Simulation summary

Q: What does PBEsol on r²SCAN geometries give for an excess La atom in non-crystalline Ru46W28N26 (relaxed from the largest voids, mean over sites) (remark: the same calculation in r2SCAN missed its lab check; a learned potential made the glass; an estimate, as the glass settled further at some sites; a lower path may be missing; single hops understate the barrier to diffusion)?
A: The E_sol at the TS of the minimum-barrier hop (vs. bulk La) is 1.29 eV.

Q: What does HISS give for a Si dangling bond (backed by two C and one N) with P in place of the Si near the interface of nitrided SiO2 on 4H-SiC(11-20) (0.7 Å into the 4H-SiC from interface 2) (remark: one site in one model; the same calculation in HSE06 missed its lab check)?
A: The position of the +1/0 charge transition level relative to the valence-band maximum of 4H-SiC is 0.89 eV.

Task: estimate the DFT (PBEsol) result for a single Ti adatom on 1.5% biaxially tensile-strained Pt(111) (remark: not checked against measurements).
Answer: ΔE_hop, easy direction 0.297 eV

Q: What does RPBE//r²SCAN+rVV10 give for the etch step (*Ge)(*GeH)(*Si)Si(OH) + HF(g) + H2O(g) → (*GeH)(*Si)SiF(OH) + *GeH + H2O(g) (HF breaking the Si-Ge back bond, with H2O as the proton's relay) on dimerized Si0.5Ge0.5(100) with OH at the Si end and H at the Ge end of each dimer, on alternating sides of the row (at the Si that starts bonded to O at 1.66, Si at 2.36, Ge at 2.39 and Ge at 2.47 Å, whose 2.39 Å bond breaks, 1.22 nm² cell) (remark: not checked against measurements; one random arrangement of the alloy)?
A: The energy of co-adsorption of both molecules prior to reaction (exothermic negative) is -0.59 eV.

Task: estimate the PBEsol on HSE06 geometries result for the (Li_{i}–Sc_{Hf}) defect complex in monoclinic HfO2 (charge +1, spin 1/2, about C1 symmetry, nucleus: Sc with 7 O at 2.04 to 2.27 Å and 1 Li at 2.43 Å, part of the defect, 2.19 Å from the atom with the most spin) (remark: transition-metal guests' couplings missed their lab check).
Answer: isotropic component of the ⁴⁵Sc hyperfine interaction -7.15 MHz and axial ⁴⁵Sc HFC parameter b (A∥ = A_iso + 2b) 0.29 MHz

Q: What does PBEsol on HSE06 geometries give for C on N's site next to a vacancy of B in BN (F-43m) (charge -1, spin 1/2, about Cs symmetry, nucleus: B with 4 N at 1.52 to 1.59 Å, 1.52 Å from the atom with the most spin, mean of 2 alike, the lower in isotropic coupling's size of 2 such)?
A: The isotropic ¹¹B hyperfine coupling constant is -7.44 MHz, the A_dip(¹¹B) (A∥ = A_iso + 2A_dip) is 2.18 MHz, the CQ(¹¹B) is -0.56 MHz and the net unpaired spin inside the atomic Voronoi polyhedron is 0.004 electrons.

Task: estimate the HSE06 hybrid DFT result for Rh on Si's site in Si2CN4 (Aea2) (remark: less sure for a partly filled d or f shell; the host's gap may be too narrow).
Answer: donor level (1+/0) above Ev 0.85 eV, donor level (1+/0) below Ec 4.93 eV, acceptor level (0/1−) above Ev 2.03 eV, acceptor level (0/1−) below Ec 3.75 eV, double acceptor level (1−/2−) above Ev 3.69 eV and double acceptor level (1−/2−) below Ec 2.09 eV

Task: estimate the rev-vdW-DF2 result for the reaction Ir(MeCp)(chd)* → Ir(cyclo[C(CH2)CHCHCHCH])(chd)* + H* on Ir(100) (chd: 1,3-cyclohexadiene) (remark: this method puts whole depositions too far uphill; an adsorbate's ring lies on the surface, and has nearly left its metal).
Answer: energy of reaction with all species adsorbed separately -1.39 eV

Q: What does PW6B95-D3(BJ)//ωB97X-D3(BJ) give for the gas-phase protolysis ScCp2Cl + CH3CH2OH → Sc(CH3CH2O)Cp2 + HCl (remark: the same calculation in ωB97M-V missed its lab check on transition metals' reaction enthalpies)?
A: The ΔHr(T = 298 K) is 52.3 kJ mol⁻¹.

Task: estimate the HSE06 hybrid DFT result for the (Ta_{Hf}–N_{O}) defect complex in HfZrO4 (Pc, No. 7) (polar orthorhombic phase, Hf and Zr in alternate (001) planes, charge +1, spin 1/2, on the O site with 2 Hf and 1 Zr at a mean 2.11 Å, about C1 symmetry, nucleus: O with 2 Hf at 2.03 to 2.16 Å and 1 Zr at 2.15 Å, 2.68 Å from the atom with the most spin) (remark: this charge is never the stable one).
Answer: smallest-magnitude principal value of the ¹⁷O hyperfine tensor -5.71 MHz, oxygen-17 hyperfine interaction tensor eigenvalue with the middle absolute value -5.75 MHz, oxygen-17 hyperfine interaction tensor eigenvalue farthest from zero -25.4 MHz and core-polarization contribution to the ¹⁷O isotropic hyperfine coupling constant 5.26 MHz

Q: What does r2SCAN meta-GGA give for the (H_{i}–Cl_{S}) defect complex in zinc-blende ZnS (charge 0, C2v symmetry, local vibrational mode: the 2nd highest of 4, a bend or wag of H across its bonds to Zn and Zn)?
A: The H→D isotope shift of the defect's harmonic vibrational frequency is -248.2 cm^-1, the H/D wavenumber ratio in the harmonic approximation on deuteration of the defect is 1.392 and the harmonic ν̃(³⁷Cl) − ν̃(³⁵Cl) with the defect's Cl substituted is -0.5 cm^-1.

Task: estimate the PBEsol on r²SCAN geometries result for a Sb_{Ti} center in Ti5Si3 (P6_3/mcm, No. 193) (the lowest of the inequivalent sites) (remark: not checked against measurements).
Answer: solution energy of Sb relative to bulk Sb and bulk Ti 2.52 eV

Task: estimate the r2SCAN meta-GGA result for an ordered alloy with Hf on 1 of 16 Ru sites in Ru (P63/mmc) (neutral Ru15Hf cell of symmetry P-6m2, in tension along [0001], other stresses relaxed) (remark: run without spin, though a magnetic state lies lower at the highest stress).
Answer: volumetric strain at a tensile strain of 15% 8.6 %

Q: What does r²SCAN ΔSCF give for a Ga atom (neighbours O at 1.81, 1.85, 1.87 and 1.88 Å; nearest metal Ga at 2.81 Å; 2.11 Å from the defect) at an O vacancy (charge +2; the missing O was bonded to 3 Ga; nearest metals Ga at 2.1 Å, Ga at 2.2 Å, Ga at 3.0 Å, Ga at 3.1 Å and Ga at 3.3 Å) in Ga2O3 in the amorphous phase (remark: not checked against measurements; a learned potential made the glass; without the cell's charged background, about 0.2 eV higher per unit of positive charge)?
A: The gallium 2p core-level binding energy minus its mean value in the film without defects is 0.63 eV.

Task: estimate the HSE06 ΔSCF result for a Zr atom (bonded to 6 O at 2.03 to 2.44 Å; 2.1 Å from the defect's centre; 4.8 Å into the amorphous Hf0.5Zr0.5O2 from the other interface) at an O vacancy (charge 0; 5.6 Å into the amorphous Hf0.5Zr0.5O2 from the interface) in a stack of amorphous Hf0.5Zr0.5O2 film on amorphous SiO2 (remark: atoms' shifts narrowly missed their lab check; one small model of the interface; includes a wider rearrangement of the stack).
Answer: core-level shift (CLS) of Zr 3d from its mean binding energy inside the pristine (defect-free) amorphous Hf0.5Zr0.5O2 -1.84 eV

Task: estimate the rev-vdW-DF2//r²SCAN+rVV10 result for the reaction O(g) → O(surface) on reconstructed clean C54-TiSi2(001) after adsorption of 7.7 O per nm² (1.57 nm² cell) (remark: not checked against measurements; a rebuilt layer, which a real surface needn't reach).
Answer: mean energy of reaction for building up this coverage from zero -7.14 eV

Task: estimate the r2SCAN meta-GGA result for the (Sr_{Zr}–Ge_{Zr}) defect complex in monoclinic ZrO2 (in its lowest form at each charge) (remark: the pair may not be bound; not checked against measurements).
Answer: min eig(Pij), elastic dipole tensor, q = -4, EF − E_VBM = 0 (positive for expansion) 19.9 eV, middle eigenvalue of the elastic dipole tensor, charge state -4, EF at the valence band maximum (positive for lattice expansion) 28.3 eV and P1 in the -4 charge state for EF = Ev (elastic dipole principal values ordered P1 ≥ P2 ≥ P3, positive for dilatation of the crystal) 43.7 eV

Task: estimate the HISS result for Os on Ti's site in rutile TiO2 (P42/mnm) (net spin 2 μB at charge +2 and 3 μB at charge +1) (remark: depends on the cell's size; such values missed their lab check).
Answer: emission FWHM at 0 K for electron capture in charge state +2 0.57 eV

Q: What does LAK on r²SCAN geometries give for bulk AlN (P63mc) in which sulfur occupies 2.78% of the nitrogen positions (impurity density 1.3×10²¹ cm⁻³) (periodic array of neutral dopants, at the undoped r2SCAN lattice, site symmetry m, no spin-orbit coupling) (remark: not checked against measurements; one dopant per cell can't show mixed charge states)?
A: The no. of free carriers per dopant (host conduction or valence band) is 0.00.

Q: What does rev-vdW-DF2 give for surface-bound CH3CH(CH2)CH3 on the mixed Al/Ru-terminated (110) plane of RuAl (1.01 nm² cell) (remark: not checked against measurements; a forced packing, past saturation)?
A: The mean energy of formation per adsorbate from CH4(g) and H2(g) at 5.9 per nm² is 2.85 eV, the mean energy of formation per adsorbate from CH4(g) and H2(g) at 6.9 per nm² is 3.76 eV and the mean energy of formation per adsorbate from CH4(g) and H2(g) at 7.9 per nm² is 4.85 eV.

Q: What does DD-PBE0 on r²SCAN geometries give for an excess Ni atom in non-crystalline TiSi2O6 (charge +1, Fermi level at mid-gap, mean over cells' lowest sites) (remark: not checked against measurements; a learned potential made the glass; the glass settled further in some cells)?
A: The incorporation energy relative to an isolated Ni atom is -3.62 eV.

Task: estimate the HSE06 on r²SCAN geometries result for an H atom (neighbours Ga at 1.55 Å (which has 3 O); nearest O at 2.49 and 2.55 Å) at an O vacancy holding one H (charge +1; as H on metal; the missing O was bonded to 1 In and 2 Ga; nearest metals Ga at 1.7 Å, In at 2.2 Å, Ga at 2.8 Å, Ga at 3.0 Å and Ga at 3.3 Å) in amorphous In-Ga oxide (In:Ga = 1:5) (remark: such values missed their lab check, which had only other elements; a learned potential made the glass; includes a lasting rearrangement of the glass).
Answer: quadrupolar coupling C_Q(²H) 0.076 MHz and EFG tensor asymmetry 0.07

Q: What does r2SCAN meta-GGA give for a Zn atom (bonded to 4 O; to 5 O without the defect; 2.79 Å from the defect) at an O vacancy (charge +2; the missing O was bonded to 1 In and 2 Zn; nearest metals In at 2.2 Å, Zn at 2.7 Å, Zn at 2.8 Å, Zn at 2.8 Å and Zn at 3.0 Å) in amorphous In-Ga-Zn oxide (In:Ga:Zn = 5:1:6) (remark: not checked against measurements; a learned potential made the glass; includes a lasting rearrangement of the glass; without the cell's charged background, about 0.2 eV higher per unit of positive charge; with the core hole its sign may differ)?
A: The initial-state ΔBE(Zn 1s) vs. the Zn mean in the defect-free film is 0.09 eV and the change in the atom's initial-state Zn 1s binding energy on introducing the defect is 0.00 eV.

Q: What does HSE06 hybrid DFT give for the (Be_{Si}–B_{C}) defect complex in 4H-SiC (4H polytype, charge -2, spin 1/2, on the hexagonal site of Si and the quasi-cubic site of C, about Cs symmetry, nucleus: C with 4 Si at 1.87 to 1.91 Å, 3.07 Å from the atom with the most spin, mean of 2 alike)?
A: The ¹³C Fermi contact term a is 16.3 MHz, the ¹³C anisotropic hyperfine parameter b (A∥ = a + 2b) is 3.89 MHz, the net unpaired spin inside the atomic Voronoi polyhedron is 0.036 electrons, the local s-channel spin population (PAW-sphere projection) is 0.003 electrons and the net p-electron spin within the atom's projector augmented-wave sphere is 0.021 electrons.

Task: estimate the HSE06 on r²SCAN geometries result for an H atom (neighbours Ga at 1.75 Å (which has 4 O), In at 1.98 Å (5 O); nearest O at 2.52 and 2.54 Å) at an O vacancy holding two H (charge +2; as one H on metal and a hydroxyl; the missing O was bonded to 1 In and 2 Ga; nearest metals Ga at 1.9 Å, In at 2.2 Å, Ga at 2.5 Å, Ga at 2.8 Å and Ga at 3.6 Å) in a-In-Ga-O (cation ratio In:Ga = 1:2) (remark: such values missed their lab check, which had only other elements; a learned potential made the glass).
Answer: quadrupolar coupling C_Q(²H) 0.053 MHz and EFG tensor asymmetry 0.27

Task: estimate the detailed balance with unit sticking on optB88-vdW//rev-vdW-DF2 result for CH2CCH2 adsorbed on Al/Cu-terminated η2-CuAl(001) (axes b < c < a) (remark: the same calculation in rev-vdW-DF2 missed its lab check on binding energies).
Answer: desorption rate constant at 200 °C, log10(k/s⁻¹) -7.9, desorption rate constant at 300 °C, log10(k/s⁻¹) -3.4 and desorption rate constant at 400 °C, log10(k/s⁻¹) -0.3

Q: What does HSE06-D3//r²SCAN+rVV10 give for NH2 adsorbed on Ge(111), with one H on each top Ge atom (coverage 0.80 per nm², intact) (remark: not checked against measurements; at best metastable, as a reacted form is lower in r2SCAN+rVV10; a bond of the surface opens)?
A: The adsorption energy, defined as E(adsorbate/surface) − E(surface) − E(free adsorbate) is -0.77 eV.

Task: estimate the rev-vdW-DF2 result for the reaction Co(acac)3* → Co(CH3C(O)CHC(CH2)O)(acac)2* + H* on Co/Si-terminated CoSi(100) precovered with 2.6 CH3 per nm² (1.56 nm² cell, acac: acetylacetonate) (remark: this method missed its lab check on clean surfaces' barriers; any barrier to entering the layer is left out).
Answer: apparent activation energy relative to the gas-phase reactant -1.20 eV

Task: estimate the DD-PBE0 on HSE06 geometries result for the (N_{O}–Al_{Mg}) defect complex in MgO (charge +1, spin 1/2, about C2v symmetry, nucleus: Mg with 5 O at 2.05 to 2.13 Å and 1 N at 2.16 Å, 2.16 Å from the atom with the most spin, mean of 4 alike) (remark: the isotropic part lacks core polarization).
Answer: ²⁵Mg isotropic hyperfine coupling constant -1.13 MHz and b(²⁵Mg) = (A∥ − a)/2 -1.10 MHz

Task: estimate the rev-vdW-DF2 result for the band of the antisymmetric N-H stretch of weakly hydrogen-bonded NH2 bonded to Ga (4 modes per cell) at the reacting site before the step N-H* + HfCl4 → N-HfCl3* + HCl on (NH2 + H)/GaN(10-10) at full coverage (one NH2 atop each surface Ga, one H atop each surface N) (1.0 nm² cell).
Answer: intensity-weighted mean harmonic frequency 3405 cm^-1

Q: What does HSE06 hybrid DFT give for N at the O site near the GaN(0001) interface with Al2O3 on top (0.8 Å into the amorphous Al2O3 from interface 1, the Ga face, (0001), of GaN against Al2O3, at a site bonded to 2 Al + 1 Ga, Fermi level at the VBM of GaN, against N2 molecules and O2 molecules) (remark: one site in one model; not checked against measurements)?
A: The ΔHf (q = +1) is 4.00 eV, the ΔHf (q = 0) is 5.00 eV and the ΔHf (q = -1) is 6.30 eV.

Q: What does r²SCAN with semicore states give for an In atom (bonded to 5 O at 2.07 to 2.20 Å) in amorphous In-Ga-Zn oxide (In:Ga:Zn = 5:1:3) (defect-free, quenched sample 5) (remark: such values missed their lab check, which had only other elements; a learned potential made the glass)?
A: The nuclear quadrupole interaction constant C_Q(¹¹⁵In) is -198 MHz.